First-principles data

We ran r²SCAN on Ge2 Ru1 [P4/mmm] (fixed RuSi2 cell) and found that its C33 is 534.4 GPa, its C44 is 54.63 GPa, its Poisson's ratio (Voigt–Reuss–Hill average) is 0.340, its polycrystalline longitudinal sound velocity is 6.309 km/s, its transverse wave speed cT in a polycrystalline solid is 3.106 km/s and its Debye characteristic temperature from elastic data is 427.8 K.